DFT results

wurtzite ZnO doped with Si (4.17% of cation sites), charge-compensated by cation vacancies (4.17% of cation sites), stress-free, one quasi-random Zn44Si2O48 cell by HSE06 on r²SCAN+rVV10 geometries (remark: this method missed its lab check) => calculated bandgap energy (counting any defect levels) 2.5 eV
antipolar orthorhombic (Pbca) ZrO2 with Ga on 12.5% of the cation sites and compensating vacancies on 3.12% of the O sites, clamped to the polar phase's (001) plane at +2% biaxial strain, in its own lowest orientation, one quasi-random Zr28Ga4O62 cell by HSE06 on r²SCAN+rVV10 geometries (remark: not checked against measurements) => calculated bandgap energy (counting any defect levels) 5.1 eV
monoclinic (P21/c) HfO2 with La on 6.25% of the cation sites and compensating vacancies on 1.56% of the O sites, clamped to the polar phase's (001) plane at +2% biaxial strain, in its own lowest orientation, one quasi-random Hf30La2O63 cell by HSE06 on r²SCAN+rVV10 geometries (remark: not checked against measurements) => calculated bandgap energy (counting any defect levels) 5.1 eV
Y-doped wurtzite AlN with Y on 8.33% of cation sites, (0001) film at 0% biaxial strain, one quasi-random Al44Y4N48 cell, lowest unconstrained path found for polarization reversal in 48 formula units by HSE06 on r²SCAN+rVV10 geometries => calculated bandgap energy (at the transition state) 4.6 eV
N-doped Pca2₁ Hf0.5Zr0.5O2 with N substituting on 3.12% of the anion sublattice and compensating O vacancies on 1.56% of O sites, clamped to the polar phase's (111) plane at +2% biaxial strain, in its own lowest orientation, one quasi-random Hf16Zr16O61N2 cell by HSE06 on r²SCAN+rVV10 geometries (remark: not checked against measurements) => calculated bandgap energy (counting any defect levels) 4.6 eV
Pca2₁ Hf0.5Zr0.5O2 with 6.25% Ba on cation sites, compensated by vacancies on 3.12% of O sites, (001) film at 0% biaxial strain, one quasi-random Hf15Zr15Ba2O62 cell by r²SCAN (remark: not checked against measurements) => calculated bandgap energy (counting any defect levels) 4.3 eV
AbbA BaaB-stacked GaSe-type In2SeTe bilayer, upper layer Te-In-In-Se and lower layer Se-In-In-Te from the bottom, sites lettered from the bottom, anions in capitals by DFT-LDA (remark: not checked against measurements) => calculated bandgap energy 0.8 eV
cubic rocksalt (B1) GaN with lithium and hafnium substituting 8.33% and 16.7% of the cations, respectively, stress-free, one quasi-random Ga36Hf8Li4N48 cell by GGA-PBEsol (remark: the same calculation in HSE06 missed its lab check) => calculated bandgap energy (counting any defect levels) 1.6 eV